Relaxed structures from a DFT study of Se on Si's site at the 30° Shockley partial in Si (Fd-3m)

They can include metastable forms and reference structures, such as a clean host or a free molecule. Learned potentials proposed many of the starting structures, and made any amorphous part.

The defect in the dipole's cell (SeSi575, charge +2), relaxed in r2SCAN:
576
Lattice="20.5541 -18.8822 0.9265 19.5229 18.8822 -0.7957 0 0 15.3992" pbc="T T T"
Si 11.992 9.028 -0.32
Si 27.563 9.828 -0.264
Si 16.499 5.888 -0.152
Si 25.378 6.672 -0.175
Si 25.36 9.02 -0.184
Si 14.232 9.807 -0.204
Si 14.259 12.175 -0.182
Si 16.55 3.532 -0.086
Si 23.225 3.53 -0.072
Si 23.169 5.882 -0.125
Si 18.725 6.666 -0.124
Si 18.707 9.022 -0.139
Si 20.93 9.804 -0.134
Si 20.94 12.161 -0.106
Si 23.159 12.947 -0.132
Si 16.501 12.95 -0.12
Si 23.195 15.303 -0.065
Si 21.017 2.74 -0.047
Si 16.563 15.312 -0.043
Si 18.805 16.102 -0.018
Si 12.379 -0.41 0.14
Si 18.912 -0.397 0.081
Si 14.551 0.39 0.067
Si 21.117 0.387 0.061
Si 12.422 -2.777 0.266
Si 25.755 -2.749 0.252
Si 28.087 -6.659 0.401
Si 10.287 -6.034 0.436
Si 10.284 -3.725 0.436
Si 30.321 -3.443 0.439
Si 30.325 -5.837 0.502
Si 8.047 -6.724 0.556
Si 5.878 -2.774 0.671
Si 32.598 -2.719 0.815
Si 5.954 -0.394 0.849
Si 3.789 0.408 0.941
Si 39.563 -0.413 1.067
Si 37.37 0.387 1.134
Si 4.067 2.762 1.163
Si 6.335 3.53 1.243
Si 32.8 -0.368 1.323
Si 6.378 5.894 1.318
Si 33.139 6.002 1.474
Si 8.627 6.647 1.517
Si 33.034 3.68 1.602
Si 28.689 6.725 1.614
Si 28.684 9.062 1.633
Si 10.876 9.838 1.577
Si 9.186 -0.625 1.716
Si 10.95 2.694 1.68
Si 30.859 2.856 1.653
Si 13.136 5.879 1.679
Si 26.497 5.897 1.739
Si 15.357 9.029 1.735
Si 13.174 3.516 1.761
Si 26.542 3.545 1.791
Si 19.841 5.88 1.81
Si 15.367 6.667 1.757
Si 22.058 6.663 1.801
Si 22.037 9.016 1.787
Si 17.589 9.808 1.781
Si 24.252 9.799 1.751
Si 24.254 12.147 1.775
Si 17.608 12.169 1.81
Si 19.838 12.95 1.828
Si 28.81 -0.389 1.944
Si 24.475 0.39 1.94
Si 17.679 2.744 1.862
Si 24.345 2.743 1.853
Si 19.896 3.526 1.868
Si 19.89 15.307 1.901
Si 22.114 16.104 1.883
Si 15.596 -0.398 2.041
Si 22.27 -0.401 1.977
Si 11.246 0.368 2.037
Si 17.801 0.392 2.003
Si 17.968 -16.131 2.124
Si 20.199 -15.312 2.071
Si 20.177 -3.533 2.112
Si 15.725 -2.752 2.128
Si 22.395 -2.753 2.118
Si 20.245 -12.957 2.155
Si 22.477 -12.175 2.167
Si 15.836 -12.138 2.222
Si 15.825 -9.788 2.231
Si 22.488 -9.816 2.197
Si 18.044 -9.018 2.195
Si 24.722 -9.04 2.243
Si 18.017 -6.665 2.179
Si 24.707 -6.679 2.221
Si 13.57 -5.901 2.243
Si 20.235 -5.887 2.17
Si 13.527 -3.548 2.192
Si 26.897 -3.531 2.218
Si 26.939 -5.893 2.3
Si 9.169 -2.884 2.328
Si 29.123 -2.712 2.3
Si 30.862 0.607 2.288
Si 29.2 -9.852 2.401
Si 11.383 -9.06 2.351
Si 11.375 -6.721 2.372
Si 31.448 -6.661 2.461
Si 6.941 -5.956 2.501
Si 6.961 -3.618 2.546
Si 33.696 -5.904 2.655
Si 33.745 -3.536 2.734
Si 7.257 0.365 2.697
Si 36.015 -2.782 2.817
Si 2.72 -0.409 2.859
Si 0.529 0.396 2.914
Si 36.297 -0.429 3.049
Si 34.135 0.371 3.148
Si 7.478 2.705 3.151
Si 34.23 2.744 3.347
Si 32.017 6.722 3.443
Si 9.748 3.433 3.536
Si 9.753 5.824 3.476
Si 29.778 6.031 3.546
Si 11.992 9.029 3.53
Si 29.778 3.725 3.564
Si 11.988 6.648 3.577
Si 14.229 9.814 3.646
Si 27.578 9.813 3.587
Si 14.317 2.736 3.728
Si 27.642 2.764 3.717
Si 16.494 5.883 3.699
Si 23.179 5.881 3.723
Si 18.72 6.665 3.726
Si 25.389 6.675 3.674
Si 18.706 9.022 3.709
Si 25.366 9.024 3.665
Si 20.93 9.805 3.715
Si 14.252 12.185 3.67
Si 20.946 12.162 3.742
Si 16.495 12.949 3.738
Si 23.168 12.949 3.716
Si 27.688 0.397 3.845
Si 21.025 2.741 3.801
Si 16.544 3.526 3.767
Si 23.232 3.528 3.777
Si 16.552 15.308 3.818
Si 23.216 15.306 3.779
Si 18.79 16.102 3.839
Si 18.955 -0.395 3.919
Si 25.516 -0.402 3.914
Si 14.438 0.387 3.948
Si 21.159 0.389 3.899
Si 21.274 -16.119 3.997
Si 23.518 -15.32 4.018
Si 19.056 -2.748 4.027
Si 12.225 -0.427 4.047
Si 16.895 -15.295 4.06
Si 23.578 -12.962 4.096
Si 16.928 -12.943 4.124
Si 19.148 -12.163 4.089
Si 19.15 -9.807 4.116
Si 21.374 -9.029 4.119
Si 21.351 -6.673 4.103
Si 16.904 -5.888 4.106
Si 23.577 -5.898 4.131
Si 16.848 -3.536 4.052
Si 23.522 -3.542 4.065
Si 12.415 -2.773 4.123
Si 25.743 -2.748 4.105
Si 25.821 -12.188 4.16
Si 12.51 -9.825 4.244
Si 25.844 -9.821 4.182
Si 14.714 -9.021 4.168
Si 14.693 -6.672 4.156
Si 28.084 -9.042 4.298
Si 28.09 -6.663 4.25
Si 10.243 -5.914 4.294
Si 30.329 -5.846 4.348
Si 10.225 -3.553 4.3
Si 30.34 -3.458 4.287
Si 8.045 -6.724 4.408
Si 5.919 -2.793 4.513
Si 6.133 -0.431 4.636
Si 32.624 -2.74 4.656
Si 3.926 0.39 4.745
Si 30.928 0.608 4.737
Si 32.978 -0.411 5.037
Si 39.498 -0.413 4.959
Si 37.306 0.393 5.029
Si 4.082 2.754 5
Si 6.346 3.519 5.075
Si 6.386 5.886 5.159
Si 33.121 3.623 5.273
Si 33.146 5.957 5.332
Si 30.928 2.861 5.382
Si 8.632 6.644 5.362
Si 10.874 9.839 5.428
Si 10.921 2.68 5.545
Si 13.126 5.868 5.532
Si 28.69 6.725 5.513
Si 28.686 9.061 5.507
Si 13.158 3.501 5.615
Si 26.538 3.548 5.643
Si 26.495 5.899 5.596
Si 15.36 6.66 5.607
Si 22.06 6.663 5.647
Si 15.354 9.024 5.581
Si 22.037 9.015 5.636
Si 17.589 9.801 5.631
Si 24.251 9.796 5.601
Si 24.25 12.144 5.63
Si 28.977 -0.365 5.697
Si 17.684 2.745 5.709
Si 24.341 2.743 5.711
Si 19.901 3.528 5.716
Si 19.844 5.882 5.657
Si 17.612 12.16 5.657
Si 19.841 12.948 5.675
Si 19.898 15.305 5.742
Si 22.125 16.105 5.723
Si 15.631 -0.399 5.846
Si 17.827 0.393 5.824
Si 24.44 0.39 5.835
Si 20.188 -15.315 5.937
Si 22.244 -0.402 5.856
Si 17.965 -16.121 5.962
Si 20.242 -12.958 6.007
Si 22.471 -12.171 6.021
Si 22.489 -9.812 6.047
Si 18.042 -9.019 6.045
Si 18.015 -6.667 6.034
Si 20.232 -5.888 6.022
Si 13.534 -3.553 6.041
Si 20.174 -3.535 5.965
Si 15.731 -2.752 5.97
Si 22.39 -2.754 5.971
Si 11.088 0.348 5.987
Si 15.829 -12.144 6.058
Si 15.826 -9.796 6.083
Si 24.723 -9.034 6.095
Si 24.714 -6.671 6.071
Si 13.576 -5.905 6.086
Si 26.949 -5.882 6.145
Si 26.913 -3.515 6.063
Si 29.15 -2.696 6.134
Si 29.201 -9.855 6.249
Si 11.385 -9.067 6.177
Si 11.38 -6.729 6.172
Si 31.444 -6.661 6.314
Si 9.143 -2.876 6.307
Si 6.935 -5.96 6.356
Si 6.943 -3.623 6.425
Si 33.689 -5.904 6.517
Si 33.732 -3.536 6.598
Si 35.994 -2.772 6.674
Si 2.782 -0.408 6.656
Si 0.59 0.396 6.721
Si 7.091 0.392 6.651
Si 36.154 -0.409 6.935
Si 9.142 -0.623 6.961
Si 33.949 0.415 7.045
Si 7.446 2.722 7.021
Si 34.168 2.775 7.173
Si 9.745 5.829 7.33
Si 32.026 6.721 7.276
Si 9.731 3.441 7.392
Si 29.844 3.548 7.385
Si 29.83 5.908 7.389
Si 11.984 6.647 7.427
Si 11.992 9.027 7.379
Si 27.566 9.825 7.437
Si 16.499 5.888 7.547
Si 25.38 6.671 7.526
Si 25.362 9.019 7.516
Si 14.232 9.806 7.495
Si 14.259 12.173 7.514
Si 27.843 0.418 7.635
Si 14.33 2.737 7.573
Si 27.656 2.762 7.559
Si 16.55 3.532 7.614
Si 23.229 3.53 7.631
Si 23.171 5.882 7.576
Si 18.724 6.666 7.576
Si 18.706 9.023 7.561
Si 20.93 9.804 7.565
Si 20.94 12.16 7.594
Si 16.501 12.946 7.581
Si 23.159 12.947 7.568
Si 23.195 15.303 7.634
Si 25.631 -0.399 7.732
Si 21.02 2.74 7.654
Si 16.563 15.305 7.652
Si 18.804 16.101 7.681
Si 21.295 -16.118 7.839
Si 12.379 -0.41 7.839
Si 18.913 -0.397 7.781
Si 14.551 0.39 7.766
Si 21.117 0.387 7.761
Si 16.864 -15.313 7.898
Si 23.533 -15.323 7.861
Si 23.585 -12.964 7.939
Si 19.136 -12.168 7.937
Si 16.84 -3.534 7.904
Si 23.529 -3.536 7.912
Si 19.049 -2.749 7.878
Si 16.916 -12.956 7.964
Si 25.827 -12.194 8.005
Si 19.149 -9.811 7.964
Si 25.846 -9.825 8.029
Si 14.707 -9.026 8.016
Si 21.373 -9.029 7.969
Si 14.683 -6.677 8.009
Si 21.355 -6.672 7.952
Si 16.894 -5.887 7.957
Si 23.582 -5.893 7.979
Si 12.422 -2.777 7.965
Si 25.755 -2.748 7.95
Si 12.496 -9.815 8.097
Si 28.084 -9.043 8.147
Si 28.086 -6.663 8.101
Si 10.289 -6.038 8.137
Si 10.285 -3.728 8.136
Si 30.324 -3.45 8.14
Si 30.321 -5.841 8.2
Si 8.048 -6.726 8.256
Si 5.878 -2.775 8.371
Si 32.594 -2.724 8.521
Si 5.953 -0.394 8.549
Si 3.788 0.408 8.64
Si 39.557 -0.414 8.765
Si 37.367 0.393 8.814
Si 4.064 2.762 8.862
Si 6.333 3.529 8.944
Si 32.812 -0.384 8.976
Si 6.378 5.893 9.018
Si 33.107 3.614 9.133
Si 33.139 5.95 9.179
Si 8.627 6.646 9.217
Si 28.698 6.719 9.31
Si 28.688 9.056 9.333
Si 10.875 9.836 9.276
Si 9.187 -0.626 9.416
Si 10.949 2.694 9.379
Si 30.905 2.868 9.352
Si 13.135 5.879 9.379
Si 26.504 5.896 9.439
Si 15.357 9.028 9.434
Si 13.173 3.516 9.46
Si 26.553 3.544 9.493
Si 19.841 5.88 9.51
Si 15.366 6.666 9.457
Si 22.058 6.663 9.5
Si 22.037 9.015 9.487
Si 17.589 9.807 9.482
Si 24.252 9.799 9.45
Si 24.254 12.147 9.475
Si 17.608 12.167 9.51
Si 19.838 12.949 9.528
Si 28.823 -0.384 9.642
Si 24.475 0.39 9.638
Si 17.679 2.744 9.561
Si 24.352 2.743 9.556
Si 19.896 3.526 9.567
Si 19.89 15.306 9.597
Si 22.115 16.104 9.582
Si 15.595 -0.398 9.741
Si 22.27 -0.401 9.676
Si 11.246 0.368 9.736
Si 17.801 0.392 9.703
Si 17.973 -16.121 9.786
Si 20.195 -15.316 9.775
Si 20.246 -12.96 9.847
Si 20.177 -3.533 9.812
Si 15.725 -2.752 9.827
Si 22.395 -2.753 9.816
Si 22.475 -12.176 9.866
Si 15.823 -12.148 9.899
Si 15.825 -9.8 9.928
Si 22.488 -9.817 9.895
Si 18.041 -9.02 9.89
Si 24.721 -9.04 9.942
Si 18.017 -6.668 9.878
Si 24.707 -6.679 9.92
Si 13.57 -5.902 9.942
Si 20.234 -5.887 9.868
Si 13.527 -3.549 9.892
Si 26.896 -3.53 9.916
Si 26.939 -5.893 9.998
Si 9.17 -2.885 10.027
Si 29.12 -2.71 9.994
Si 30.884 0.609 9.958
Si 29.2 -9.854 10.1
Si 11.388 -9.068 10.052
Si 11.377 -6.728 10.074
Si 31.448 -6.664 10.158
Si 6.942 -5.957 10.2
Si 6.961 -3.619 10.246
Si 33.698 -5.915 10.356
Si 33.745 -3.551 10.423
Si 7.257 0.364 10.397
Si 36.013 -2.787 10.509
Si 2.721 -0.41 10.559
Si 0.53 0.396 10.608
Si 36.295 -0.433 10.727
Si 34.133 0.366 10.815
Si 7.478 2.705 10.85
Si 34.224 2.742 10.991
Si 32.025 6.711 11.12
Si 9.748 3.432 11.236
Si 29.8 3.72 11.243
Si 9.753 5.824 11.176
Si 29.785 6.027 11.249
Si 11.992 9.028 11.23
Si 11.988 6.647 11.277
Si 14.231 9.81 11.347
Si 27.579 9.812 11.284
Si 14.317 2.736 11.427
Si 27.658 2.764 11.421
Si 16.493 5.883 11.398
Si 23.18 5.881 11.423
Si 18.72 6.664 11.426
Si 25.389 6.675 11.371
Si 18.706 9.021 11.409
Si 25.366 9.024 11.364
Si 20.93 9.805 11.414
Si 14.253 12.18 11.37
Si 20.946 12.162 11.441
Si 16.495 12.949 11.439
Si 23.168 12.949 11.415
Si 27.689 0.397 11.538
Si 21.025 2.741 11.501
Si 16.543 3.526 11.466
Si 23.233 3.528 11.476
Si 16.552 15.31 11.51
Si 23.217 15.306 11.478
Si 18.792 16.1 11.537
Si 18.955 -0.395 11.618
Si 25.517 -0.402 11.612
Si 14.438 0.387 11.648
Si 21.159 0.389 11.598
Si 21.278 -16.119 11.691
Si 16.891 -15.299 11.727
Si 23.52 -15.321 11.723
Si 19.056 -2.748 11.726
Si 12.225 -0.427 11.746
Si 23.579 -12.962 11.793
Si 16.927 -12.946 11.8
Si 19.147 -12.164 11.779
Si 19.149 -9.808 11.811
Si 21.373 -9.03 11.816
Si 21.35 -6.674 11.802
Si 16.904 -5.888 11.804
Si 23.577 -5.898 11.83
Si 16.848 -3.536 11.752
Si 23.522 -3.542 11.764
Si 12.415 -2.773 11.822
Si 25.742 -2.748 11.803
Si 25.821 -12.188 11.86
Si 25.843 -9.821 11.881
Si 14.714 -9.021 11.861
Si 14.693 -6.672 11.855
Si 28.088 -6.664 11.949
Si 12.513 -9.833 11.95
Si 28.084 -9.043 11.997
Si 10.243 -5.914 11.992
Si 30.328 -5.85 12.045
Si 10.225 -3.553 11.999
Si 30.331 -3.462 11.98
Si 8.045 -6.724 12.107
Si 5.919 -2.793 12.213
Si 32.62 -2.765 12.346
Si 6.134 -0.431 12.336
Si 3.927 0.39 12.443
Si 30.915 0.596 12.415
Si 32.963 -0.425 12.689
Si 39.505 -0.415 12.656
Si 37.309 0.383 12.705
Si 4.086 2.754 12.701
Si 6.349 3.519 12.776
Si 33.075 3.648 12.863
Si 6.387 5.887 12.859
Si 33.151 5.979 13.041
Si 30.911 2.838 13.094
Si 8.632 6.645 13.062
Si 10.874 9.839 13.128
Si 10.922 2.68 13.244
Si 13.126 5.868 13.232
Si 28.687 6.728 13.205
Si 28.685 9.064 13.206
Si 13.158 3.501 13.315
Si 26.538 3.548 13.338
Si 26.493 5.9 13.295
Si 15.36 6.659 13.307
Si 22.06 6.663 13.346
Si 15.355 9.023 13.283
Si 22.036 9.015 13.335
Si 17.589 9.802 13.331
Si 24.251 9.797 13.299
Si 24.25 12.145 13.329
Si 28.97 -0.37 13.394
Si 17.683 2.745 13.408
Si 24.341 2.743 13.41
Si 19.899 3.527 13.414
Si 19.843 5.881 13.357
Si 17.613 12.161 13.357
Si 19.842 12.948 13.374
Si 19.898 15.305 13.442
Si 22.125 16.105 13.423
Si 15.631 -0.399 13.545
Si 17.827 0.393 13.523
Si 24.439 0.39 13.533
Si 17.968 -16.134 13.616
Si 20.198 -15.31 13.638
Si 22.243 -0.403 13.555
Si 20.242 -12.954 13.697
Si 22.474 -12.17 13.719
Si 15.837 -12.136 13.733
Si 22.489 -9.811 13.745
Si 18.043 -9.018 13.741
Si 18.014 -6.666 13.732
Si 20.232 -5.889 13.721
Si 13.533 -3.552 13.74
Si 20.174 -3.535 13.664
Si 15.731 -2.752 13.669
Si 22.39 -2.755 13.67
Si 11.089 0.348 13.686
Si 15.824 -9.788 13.778
Si 24.723 -9.034 13.794
Si 24.713 -6.671 13.77
Si 13.575 -5.904 13.784
Si 26.948 -5.883 13.845
Si 26.91 -3.516 13.762
Si 29.147 -2.699 13.831
Si 29.201 -9.855 13.949
Si 11.384 -9.063 13.872
Si 11.379 -6.726 13.872
Si 31.443 -6.66 14.014
Si 9.143 -2.874 14.005
Si 6.935 -5.959 14.054
Si 6.943 -3.622 14.124
Si 33.69 -5.909 14.217
Si 33.73 -3.538 14.293
Si 35.991 -2.776 14.37
Si 2.784 -0.408 14.356
Si 0.591 0.396 14.421
Si 7.091 0.393 14.35
Si 36.19 -0.401 14.634
Si 9.142 -0.622 14.66
Si 33.935 0.251 14.742
Si 7.449 2.723 14.721
Se 34.168 2.784 14.879
Si 9.746 5.829 15.03
Si 32.01 6.732 14.971
Si 9.733 3.441 15.092
Si 29.831 3.561 15.082
Si 29.816 5.918 15.089
Si 11.984 6.648 15.127
Si 27.841 0.415 15.333
Si 14.331 2.737 15.273
Si 27.647 2.76 15.258
Si 25.628 -0.4 15.431
Si 21.297 -16.12 15.538
Si 17.01 -15.256 15.589
Si 23.536 -15.322 15.561
Si 23.585 -12.963 15.638
Si 19.154 -12.166 15.635
Si 16.84 -3.533 15.604
Si 23.528 -3.537 15.612
Si 19.048 -2.749 15.578
Si 16.907 -12.908 15.662
Si 25.828 -12.193 15.704
Si 19.146 -9.805 15.663
Si 25.846 -9.823 15.729
Si 14.708 -9.024 15.715
Si 21.375 -9.03 15.668
Si 14.683 -6.674 15.708
Si 21.354 -6.672 15.651
Si 16.894 -5.887 15.656
Si 23.582 -5.894 15.679
Si 12.493 -9.802 15.795
Si 28.086 -9.041 15.846
